Calculated properties

Q: What does DFT (r2SCAN) give for the chromium zirconium arsenide CrZrAs₂ [P-3m1]?
A: The enthalpy of formation is -0.86 eV atom⁻¹.